HfO$_2$ (amorphous, 6.7 surface OH per nm²), Si atom (bonded to N and 3 C) of intact adsorbed SiMe3(NMe2), 0.84 nm⁻² coverage / PBEsol ΔSCF on r2SCAN+rVV10 geometries (remark: not checked against measurements; one small patch, and a learned potential made the glass) / core-level Si 2p3/2 binding-energy shift (relative to Si bonded to N and 3 C in gaseous SiMe3(NMe2)): -0.55 eV
bare a-InGaZnO$_4$, Si atom (in C3H9Si; bonded to 3 C, and to O of the surface) of reacted SiMe3Cl (split into C3H9Si (on O) and Cl (on Zn)), 0.86 nm⁻² coverage / HSE06 ΔSCF on r2SCAN+rVV10 geometries (remark: not checked against measurements; one small patch, and a learned potential made the glass; other products may be lower) / core-level Si 2p3/2 binding-energy shift (relative to Si bonded to 3 C and Cl in gaseous SiMe3Cl): 0.09 eV